DFT results

Co(CH3NC(CH3)NCH2)(Me-amd) adsorbed on Al/Co-terminated CoAl(110), Me-amd: N,N'-dimethylacetamidinate by rev-vdW-DF2 => shortest bond from adsorbate Co to surface Co 2.26 Å, closest Co(ads)–Al(surf) contact 2.61 Å, closest C(ads)–Co(surf) contact 2.05 Å, closest C(ads)–Al(surf) contact 2.43 Å, closest H(ads)–Co(surf) contact 1.65 Å, closest N(ads)–Al(surf) contact 2.00 Å